bare (1̄11) surface of monoclinic ZrO₂, etch step F2(g) → F (on 1 O and 1 Zr) + F (on 1 Zr) (F2 breaking its F-F bond), 1.33 nm² supercell by r2SCAN+rVV10 (remark: not checked against measurements; no saddle was found) => activation energy relative to the start of the reaction path 0.00 eV
gaseous SnMe2(SiH3), name: dimethyl(silyl)tin by ωB97M-V without VV10//ωB97X-D3(BJ) => μ 0.82 D
amorphous SiO2 with 4.1 OH per nm², (2,4-dimethylpentadienyl)(ethylcyclopentadienyl)ruthenium adsorbed on a full inhibitor layer of acetic acid (bound by AcOH + OH* → C2H3O2* + H2O; 3.4 per nm²), 1.45 nm² cell by r2SCAN+rVV10 (remark: crowded by its periodic images; one patch of a glass that a learned potential made; the slab has a lower form) => closest H···O contact, H of the molecule to O of an inhibitor 2.45 Å, Ru height of the precursor above the pristine layer's top heavy atom 0.9 Å, total Bader charge of the adsorbed molecule 0.01 e
Ge, interstitial As (Asᵢ) by HSE06 => nearest-neighbour As–Ge distance, charge state +1 2.42 Å, nearest-neighbour As–Ge distance, charge state -1 2.28 Å
otherwise H-covered Si(001)-2×1, band of the twist of SiH2 bonded to Cl and Sn (one mode per cell) at the reacting site after the step SiH2Cl2(g) → SiH2Cl* + Cl* (at the two atoms of one dimer (bare Si and bare Sn)), 2.4 nm² cell by PBEsol (remark: not checked against measurements; the product may have lower forms) => surface-normal component of the infrared intensity per cell 0.4 km/mol
the gas-phase reaction MoCl5 + Si(OH)(CH3)(OSiH3)2 → Mo(OSi(CH3)(OSiH3)2)Cl4 + HCl, second reactant: a molecular model of a silanol beside a methyl; surface modeled: a low-k organosilicate by transition-state theory with Eckart tunneling on r2SCAN-D4//ωB97X-D3(BJ) (remark: not checked against measurements; overstated, as the saddle lies below the reactants) => common logarithm of the high-pressure limiting rate coefficient in cm³ molecule⁻¹ s⁻¹ at 100 °C -15.5, common logarithm of the high-pressure limiting rate coefficient in cm³ molecule⁻¹ s⁻¹ at 200 °C -15.9, common logarithm of the high-pressure limiting rate coefficient in cm³ molecule⁻¹ s⁻¹ at 300 °C -16.1, common logarithm of the high-pressure limiting rate coefficient in cm³ molecule⁻¹ s⁻¹ at 400 °C -16.2
gas-phase bond fission of ZrHF₂ yielding ZrHF + F by CCSD(T)//ωB97X-D3(BJ) (remark: not checked against measurements) => bond dissociation energy at 0 K 7.02 eV
zircon (ZrSiO₄), N on the O site (N_O), charge 0, spin 1/2, about Cs symmetry, nucleus: Si with 3 O at 1.62 Å and 1 N at 1.71 Å, 1.71 Å from the atom with the most spin by DD-PBE0 on HSE06 geometries (remark: the isotropic part lacks core polarization) => isotropic HFCC of ²⁹Si 33.9 MHz, anisotropic HF interaction constant b for ²⁹Si (defined by A∥ = a + 2b) 1.05 MHz
gas-phase ion-pair formation e⁻ + TaEtCl2 → TaCl2⁻ + C2H5⁺ + e⁻ by PBE0-D3(BJ)//ωB97X-D3(BJ) (remark: not checked against measurements; a ground state's spin is unsure) => thermodynamic energy threshold E_thr at 0 K 9.64 eV
gaseous BH3(OH2), name: aquatrihydridoboron by ωB97M-V//ωB97X-D3(BJ) => cation energy change on optimisation from the neutral molecule's geometry -1.59 eV
NiSi in Pnma, freestanding [010]-oriented nanowire, 0.43 nm in diameter,, 4 atoms per unit cell, composition Ni₂Si₂ by RPBE on rescaled r2SCAN geometries (remark: this method missed its lab check on elements' work functions; counted from a Fermi level inside its gap) => Φ 4.58 eV
vaporization of 1/2 Re₂(CO)₁₀(s) as ReC₅O₅(g), molecular crystal, SG C2/c, 2 f.u./primitive cell by rev-vdW-DF2 (remark: this method missed its lab check on differences between like compounds; probably too high, as the crystal has no thermal expansion or disorder) => S_gas − S_solid at 298 K and 1 bar 210 J/(mol K)
4H-SiC in P63mc, interstitial B, net spin 0 μB at charge +3 and 1 μB at charge +2, in a metastable form at charge +2 by HISS => mass-weighted displacement ΔQ between charge states +3 and +2 2.67 amu^½ Å, maximum atomic displacement between charge states +3 and +2 0.68 Å
monoclinic HfO2 in P21/c, interstitial Ti by r2SCAN with HSE06 band edges (remark: a lower state may be missing; an unsure finite-size correction) => 0–0 transition energy for hole capture starting from charge state +2 3.12 eV, reorganisation energy λ for hole capture by a centre of charge +2 0.85 eV, average phonon energy for hole capture in charge state +2 62 meV, lower-bound Huang-Rhys factor for capture of a hole by the defect with charge +2 13.7, classical activation barrier to radiationless hole capture at a centre of charge +2 1.52 eV, 300 K emission peak width (FWHM) for capture of a VBM hole by the +2 charge state 0.59 eV
clean Si(001)-(2×1) with its surface layer replaced by Ge, reaction P (second layer) + Ge (top layer) → P (top layer) + Ge (second layer) (direct exchange between the top two layers; the two bonded atoms swap places directly, with no adatom or vacancy to help), surface cell area 2.36 nm² by HSE06-D3(BJ)//r2SCAN+rVV10 (remark: not checked against measurements) => net energy change on reaction, ΔE -0.12 eV
Rh-substituting Co at the [001] symmetric tilt Σ5 (310) grain boundary in CsCl-type RhAl, one impurity atom per 0.84 nm² by r²SCAN (remark: not checked against measurements) => minimum segregation energy over all sites, relative to a substitutional site in bulk RhAl (negative if bound) -0.14 eV